[rev-vdW-DF2//r²SCAN+rVV10] AlCl3 on a GaN(10-10) slab terminated by one OH per top Ga atom and one H per top N atom, coverage 1.01 per nm², intact (remark: not checked against measurements; at best metastable, as a reacted form is lower in r2SCAN+rVV10): adsorption energy with respect to 1/2 Al2Cl6(g) = -1.51 eV
[ωB97M-V//r²SCAN+rVV10] AlMe2Cl adsorbed on bare monoclinic ZrO2(001), coverage 0.93 per nm², intact (remark: not checked against measurements; the surface is metastable, as it has a lower form; at best metastable, as a reacted form is lower in r2SCAN+rVV10; a bond of the surface opens): E_ads (vs. ½ [AlMe2Cl]2) = -2.63 eV
[rev-vdW-DF2//r²SCAN+rVV10] pristine (11-20) facet of AlN, reaction InCH3(g) → InCH3* (adsorption of a growth species), 1.07 nm² cell (remark: not checked against measurements): adsorption energy (negative if bound) = -2.15 eV
[ωB97M-V//r²SCAN+rVV10] AlMe3 adsorbed on bare MgO(100), coverage 0.71 per nm², intact (remark: not checked against measurements): adsorption energy referenced to half a gas-phase Al2Me6 dimer = -1.53 eV
[ωB97M-V//r²SCAN+rVV10] AlMe3 adsorbed on Si(111), with one CH3 on each top Si atom, coverage 0.87 per nm², intact (remark: not checked against measurements): adsorption energy referenced to half a gas-phase Al2Me6 dimer = -0.02 eV
[RPBE-D3(0) on r²SCAN+rVV10 geometries] one HF molecule on free-standing monolayer h-BN with a triangular nine-atom hole (six B and three N) whose 9 rim atoms each carry one H (remark: r2SCAN+rVV10 missed its lab check on the few such cases measured): adsorption energy (in its physisorption well on the way in, negative if bound) = -0.510 eV, ΔE (in-pore well, vs. free gas) = -0.52 eV, adsorption energy (in its physisorption well on the way out, negative if bound) = -0.400 eV
[r²SCAN+rVV10] AlMe3 adsorbed on GaAs(100)-(2×2), ending in As dimers with one H each, coverage 0.78 per nm², intact (remark: not checked against measurements): adsorption energy referenced to half a gas-phase Al2Me6 dimer = -0.34 eV
[BEEF-vdW on rescaled rev-vdW-DF2 geometries] atomic O adsorbate on the Rh(111) slab, 1.8 O atoms/nm², most stable site (remark: the same calculation in rev-vdW-DF2 missed its lab check on pure metals): reaction energy for H2O(g) → O(ads) + H2(g) (negative if exothermic) = 0.36 eV
[HSE06-D3//r²SCAN+rVV10] AlMe3 adsorbed on amorphous Si2N2O with 1.7 NH2, 3.4 OH and 3.4 NH per nm², coverage 0.85 per nm², intact (remark: not checked against measurements; one small patch, and a learned potential made the glass; the surface is metastable, as it has a lower form): adsorption energy referenced to half a gas-phase Al2Me6 dimer = -0.94 eV
[r²SCAN+rVV10] AlMe2Cl adsorbed on fluorinated α-Al2O3(0001), with 15.3 bridging F per nm², coverage 0.73 per nm², intact (remark: not checked against measurements): E_ads (vs. ½ [AlMe2Cl]2) = 0.30 eV
[vdW-DF2] bare RuAl(110) with adsorbed AlMe2Cl, coverage 1.00 per nm², intact (remark: the same calculation in r2SCAN+rVV10 missed its lab check; at best metastable, as a reacted form is lower in r2SCAN+rVV10): E_ads (vs. ½ [AlMe2Cl]2) = -0.51 eV
[HSE06-D3(BJ)//r²SCAN+rVV10] clean GaP(001)-2×4 with mixed dimers, reaction P2(g) → P2* (adsorption of a growth species), 2.36 nm² cell (remark: not checked against measurements; a bond of the slab itself opens): adsorption energy (negative if bound) = -3.82 eV